ε-Fe3Ge | GGA-PBEsol | net magnetization: 1.54 μB/atom [measured: saturation moment per atom 1.43 μB (Ni3Sn type)]
Ca3NiMnO6 (space group R-3c) | LAK (remark: not the ground state) | net magnetization: 0.45 μB/atom